Computed values

CoRh3Cu4Al8 (Imm2) was studied in LDA (remark: doubtful: it includes the strain energy of another functional's geometry), where its alloy formation enthalpy from the Cmme parent compounds RhCuAl2 and CoCuAl2 equals 5.089 meV/atom.